DFT results

At the r2SCAN meta-GGA level, CuMnNiGeO6 in R3, rhombohedral (remark: not the ground state; doubtful) shows a net moment of 0.60 μB/atom.

At the HSE06 hybrid DFT level, the (100) surface of Mg3MnO4 in I4/mmm, tetragonal (4.3 Å thick film) (remark: not the ground state) shows a net moment of 0.62 μB/atom.

At the MS0 level, the (10-10) surface of Y3MnAl3Ge2 in P-62m, hexagonal (6.0 Å thick film) (remark: not the ground state) shows a net moment of 0.38 μB/atom.

At the v2-sregTM level, the (110) surface of FePt2Au in P4/mmm, tetragonal (7.8 Å thick film) shows a net moment of 0.98 μB/atom.

At the rev-vdW-DF2 level, a two-dimensional crystal of manganese(II) bromide (MnBr2) in P6_3mc, hexagonal (thickness of 3 layers) shows a net moment of 1.67 μB/atom.

At the rVV10 level, a sheet of VSnS4 in P2/c (1 layer) shows a net moment of 0.17 μB/atom.

According to r2SCAN meta-GGA, the (101) surface of Cr2Rh3 in I4/mmm, tetragonal (7.8 Å thick film) (remark: doubtful) has a net moment of 0.41 μB/atom.

At the HSE06 hybrid DFT level, a slab model of the (100) surface of Fe4Ni5 (roughly 11 Å in thickness, a {110} face of the cubic parent, outermost iron substituted with ruthenium) shows a net moment of 1.77 μB/atom.

According to HISS, YbFe2Ge2 in I4/mmm, tetragonal (remark: doubtful: the result may owe much to the strain of another method's geometry) has a net moment of 1.07 μB/atom.

At the DFT (PBEsol) level, double perovskite La2NiTiO6 shows a net moment of 0.20 μB/atom.

According to DFT-LDA, MgVO3 in Cmcm, orthorhombic has a net moment of 0.20 μB/atom.

At the HSE06 hybrid DFT level, the (11-20) surface of Co3Zn in P-6m2, hexagonal (5.0 Å thick film) (remark: doubtful: the cells may be in different spin or electronic states, so their differences needn't come from the stated change) shows a net moment of 1.46 μB/atom.

At the r2SCAN meta-GGA level, the (110) surface of FeCo4Al5 in P4/mmm (6.0 Å film) shows a net moment of 0.50 μB/atom.

At the HISS level, the (110) surface of orthorhombic barium vanadium sulfide (5.7 Å thick film) shows a net moment of 0.20 μB/atom.

According to r2SCAN+rVV10, the (110) surface of IrCo2Ni2Al5 in P4mm, tetragonal (8.2 Å thick film) has a net moment of 0.14 μB/atom.

At the DFT (PBEsol) level, the (10-11) surface of Fe3Al in P63/mmc (9.0 Å film) shows a net moment of 1.66 μB/atom.